α-quartz silicon dioxide, nearest-neighbor As_{Si}–V_{Si} pair, charge 0, spin 1/2, about C1 symmetry, nucleus: O with 1 O at 1.33 Å, part of the defect and with the most spin
functional: DD-PBE0 on HSE06 geometries
¹⁷O Fermi contact term: -63.2 MHz
b(¹⁷O) in A∥ = a + 2b: -128 MHz
¹⁷O quadrupolar coupling constant CQ: 20.8 MHz
spin density integrated over the atom's Voronoi cell: 0.764 electrons

monoclinic HfO2 [P21/c], Mo on Hf's site, charge 0, spin 1, about C1 symmetry, nucleus: O with 1 Mo at 2.01 Å and 2 Hf at 2.06 to 2.15 Å, 2.01 Å from the atom with the most spin
functional: r2SCAN on HSE06 geometries
remark: in a test radical the isotropic part was over 25% off the all-electron value
¹⁷O Fermi contact term: -4.11 MHz
b(¹⁷O) in A∥ = a + 2b: -2.46 MHz

monoclinic zirconium oxide, Si_{Zr} defect, charge -1, spin 1/2, about C1 symmetry, nucleus: O with 3 Zr at 2.06 to 2.17 Å, 2.82 Å from the atom with the most spin
functional: HSE06
¹⁷O Fermi contact term: -25.6 MHz
b(¹⁷O) in A∥ = a + 2b: -2.36 MHz
¹⁷O quadrupolar coupling constant CQ: -0.89 MHz
EFG asymmetry parameter η: 0.28
spin density integrated over the atom's Voronoi cell: 0.033 electrons
PAW-sphere s spin population of the atom: 0.003 electrons

sapphire (aluminium oxide), nearest-neighbor Ge_{Al}–H_{i} pair, charge +1, spin 1/2, about C1 symmetry, nucleus: O with 3 Al at 1.84 to 1.96 Å and 1 Ge at 1.94 Å, 1.94 Å from the atom with the most spin
functional: HSE06
remark: this charge is never the stable one
¹⁷O Fermi contact term: -144 MHz
b(¹⁷O) in A∥ = a + 2b: -20.6 MHz
¹⁷O quadrupolar coupling constant CQ: 2.94 MHz
EFG asymmetry parameter η: 0.78
spin density integrated over the atom's Voronoi cell: 0.124 electrons
PAW-sphere s spin population of the atom: 0.016 electrons

beta-gallia [C2/m], Fe_{Ga} defect, charge +1, spin 2, on the Ga site with 6 O at a mean 2.00 Å, about C1 symmetry, nucleus: O with 3 Ga at 1.90 to 2.18 Å and 1 Fe at 1.91 Å, 1.91 Å from the atom with the most spin
functional: HSE06
remark: the ground state is unsure
¹⁷O Fermi contact term: -4.73 MHz
b(¹⁷O) in A∥ = a + 2b: 2.72 MHz
¹⁷O quadrupolar coupling constant CQ: -3.94 MHz
EFG asymmetry parameter η: 0.86
spin density integrated over the atom's Voronoi cell: -0.035 electrons
PAW-sphere s spin population of the atom: 0.001 electrons

A-type lanthanum(III) oxide, O_{i} defect, charge -1, spin 1/2, about C2h symmetry, nucleus: O with 6 O at 2.45 to 2.63 Å and 6 La at 2.65 to 2.69 Å, part of the defect and with the most spin
functional: PBEsol on HSE06 geometries
remark: this charge is never the stable one
¹⁷O Fermi contact term: -24.2 MHz
b(¹⁷O) in A∥ = a + 2b: -89.9 MHz
¹⁷O quadrupolar coupling constant CQ: -10.3 MHz
spin density integrated over the atom's Voronoi cell: 0.601 electrons

disilicon dinitride oxide [Cmc21], P_{Si} defect, charge 0, spin 1/2, about C1 symmetry, nucleus: O with 2 Si at 1.61 Å, 3.82 Å from the atom with the most spin
functional: PBEsol on HSE06 geometries
remark: this charge is never the stable one
¹⁷O Fermi contact term: -9.21 MHz
b(¹⁷O) in A∥ = a + 2b: -0.69 MHz
¹⁷O quadrupolar coupling constant CQ: -4.90 MHz
spin density integrated over the atom's Voronoi cell: 0.008 electrons

IGZO [P2/m], nearest-neighbor Li_{Zn}–N_{O} pair, Ga and Zn ordered in rows, charge -1, spin 1/2, on the O site with 2 Ga and 2 Zn at a mean 2.03 Å, about Cs symmetry, nucleus: O with 1 Zn at 2.05 Å and 3 In at 2.15 Å, 2.9 Å from the atom with the most spin
functional: DD-PBE0 on HSE06 geometries
¹⁷O Fermi contact term: -8.02 MHz
b(¹⁷O) in A∥ = a + 2b: -3.40 MHz
¹⁷O quadrupolar coupling constant CQ: 0.91 MHz
spin density integrated over the atom's Voronoi cell: 0.017 electrons

4H-silicon carbide, nearest-neighbor O_{C}–V_{C} pair, 4H polytype, charge +1, spin 1/2, on the hexagonal site of C and the quasi-cubic site of C, about Cs symmetry, nucleus: O with 3 Si at 1.84 to 1.85 Å, part of the defect, 3.71 Å from the atom with the most spin
functional: DD-PBE0 on HSE06 geometries
¹⁷O Fermi contact term: 3.54 MHz
b(¹⁷O) in A∥ = a + 2b: 0.23 MHz
¹⁷O quadrupolar coupling constant CQ: 6.28 MHz
spin density integrated over the atom's Voronoi cell: -0.004 electrons

rock-salt magnesia, V_{Mg} defect, charge +1, spin 3/2, about C2v symmetry, nucleus: O with 6 Mg at 2.07 to 2.15 Å, 2.95 Å from the atom with the most spin, mean of 4 alike
functional: HSE06
remark: HSE06, which gave the structure, may spread the hole too far
¹⁷O Fermi contact term: -0.55 MHz
b(¹⁷O) in A∥ = a + 2b: -1.62 MHz
¹⁷O quadrupolar coupling constant CQ: -0.67 MHz
EFG asymmetry parameter η: 0.59
spin density integrated over the atom's Voronoi cell: 0.026 electrons
PAW-sphere p spin population of the atom: 0.024 electrons

wurtzite zinc(II) oxide, Au_{Zn} defect, charge 0, spin 1/2, about Cs symmetry, nucleus: O with 3 Zn at 1.97 to 1.98 Å and 1 Au at 2.25 Å, 2.25 Å from the atom with the most spin
functional: HSE06
¹⁷O Fermi contact term: -74.7 MHz
b(¹⁷O) in A∥ = a + 2b: -36.9 MHz
¹⁷O quadrupolar coupling constant CQ: -4.08 MHz
EFG asymmetry parameter η: 0.17
spin density integrated over the atom's Voronoi cell: 0.220 electrons
PAW-sphere s spin population of the atom: 0.010 electrons

ordered Hf0.5Zr0.5O2 [Pc], Cu_{Hf} defect, polar orthorhombic phase, Hf and Zr in alternate (001) planes, charge -2, spin 1/2, about C1 symmetry, nucleus: O with 1 Cu at 1.99 Å, 1 Hf at 2.08 Å and 1 Zr at 2.09 Å, 1.99 Å from the atom with the most spin, mean of 2 alike
functional: HSE06
¹⁷O Fermi contact term: -39.3 MHz
b(¹⁷O) in A∥ = a + 2b: -10.5 MHz
spin density integrated over the atom's Voronoi cell: 0.059 electrons
PAW-sphere s spin population of the atom: 0.005 electrons
PAW-sphere p spin population of the atom: 0.050 electrons

alpha-quartz germanium oxide [P3121], nearest-neighbor V_{O}–V_{O} pair, charge -1, spin 1/2, about C2 symmetry, nucleus: O with 2 Ge at 1.72 to 1.81 Å, 4.15 Å from the atom with the most spin, mean of 2 alike
functional: HSE06
¹⁷O Fermi contact term: -36.6 MHz
b(¹⁷O) in A∥ = a + 2b: -8.44 MHz
¹⁷O quadrupolar coupling constant CQ: -7.04 MHz
EFG asymmetry parameter η: 0.66
spin density integrated over the atom's Voronoi cell: 0.051 electrons
PAW-sphere s spin population of the atom: 0.004 electrons

zircon-type hafnium orthosilicate, V_{Si} defect, charge +1, spin 3/2, about Cs symmetry, nucleus: O with 1 O at 1.31 Å and 2 Hf at 2.15 to 2.79 Å, 5.59 Å from the atom with the most spin
functional: PBEsol on HSE06 geometries
remark: this charge is never the stable one; a lower, rearranged state exists; the state is in doubt; the ground state is unsure
¹⁷O Fermi contact term: -6.39 MHz
b(¹⁷O) in A∥ = a + 2b: -26.1 MHz
¹⁷O quadrupolar coupling constant CQ: -13.2 MHz
spin density integrated over the atom's Voronoi cell: 0.456 electrons

tetragonal strontium titanium oxide, Al_{Ti} defect, charge 0, spin 1/2, about C1 symmetry, nucleus: O with 2 Ti at 1.91 to 2.04 Å and 2 Sr at 2.65 to 2.73 Å, 2.72 Å from the atom with the most spin
functional: HSE06
remark: this charge is never the stable one; some of the distortion may be the host's own
¹⁷O Fermi contact term: -8.10 MHz
b(¹⁷O) in A∥ = a + 2b: -9.62 MHz
¹⁷O quadrupolar coupling constant CQ: -1.54 MHz
EFG asymmetry parameter η: 0.84
spin density integrated over the atom's Voronoi cell: 0.056 electrons
PAW-sphere s spin population of the atom: 0.001 electrons

rutile stannic oxide [P42/mnm], nearest-neighbor N_{O}–V_{O} pair, charge +2, spin 1/2, about C2v symmetry, nucleus: O with 3 Sn at 2.02 to 2.09 Å, 4.05 Å from the atom with the most spin, mean of 2 alike
functional: PBEsol on HSE06 geometries
¹⁷O Fermi contact term: -0.45 MHz
b(¹⁷O) in A∥ = a + 2b: 0.27 MHz
¹⁷O quadrupolar coupling constant CQ: 6.95 MHz
spin density integrated over the atom's Voronoi cell: 0.002 electrons